Simulation summary

1. Ca₃Fe₂Re₂O₁₂ (space group P1): r²SCAN formation energy -2.28 eV per atom
2. TaSiAs (space group P4/nmm): r²SCAN formation energy -0.55 eV per atom
3. UNi₄Zn (space group F4̄3m): r²SCAN formation energy -0.26 eV per atom
4. Sr3Zn2Bi4 (space group C2/m): r2SCAN+rVV10 formation energy -0.70 eV per atom
5. CaMg₇Cd₈Te₄Se₁₂ (space group P1): HSEsol formation energy -1.01 eV per atom
6. PdGe64 (space group R-3m): revTPSS formation energy 0.01 eV per atom
7. half-Heusler ScPtSb: r²SCAN formation energy -1.31 eV per atom
8. Hf₂CuGa₃ (space group Cm): r2SCAN+rVV10 formation energy -0.51 eV per atom
9. FeAlO3 (space group R-3): HSE formation energy -2.42 eV per atom
10. Ca₄Co₃O₁₀ (space group P2₁/c): r²SCAN formation energy -2.15 eV per atom
11. V5Mn4Os (space group P4/mmm): GGA-PBEsol formation energy -0.28 eV per atom
12. K2NiF4-type Sr₂ZrO₄: r²SCAN formation energy -3.38 eV per atom
13. LaCu₃Si₂ (space group C2/m): r²SCAN formation energy -0.46 eV per atom
14. CsAuSiSe₃ (space group C2/m): r2SCAN+rVV10 formation energy -0.76 eV per atom
15. cubic ZrC: GGA-PBEsol formation energy -0.92 eV per atom [lab value: formation enthalpy -196.65 kJ/mol, or -1.0191 eV/atom (298 K)]
16. Rb₁₆CuHg₇F₃₂ (space group Pmmm): r2SCAN0 formation energy -2.45 eV per atom